{"formula": "AgAu6V", "sg": "P4/mmm", "case": "neutral v_Au (next to 8 Au and 4 V), supercell size: 32 atoms", "xc": "r2SCAN", "electronic density of states near the Fermi level (within about 0.4 eV) [states/eV per atom]": 0.572, "total magnetic moment per cell [μ_B]": 0.000, "largest single-site spin moment (m_max) [μ_B]": 2.698}
{"formula": "Ag6Au2Mn", "sg": "C2/m", "case": "(001) surface plane, slab thickness = 12.1 Å", "xc": "r2SCAN", "work function φ [eV]": 4.25}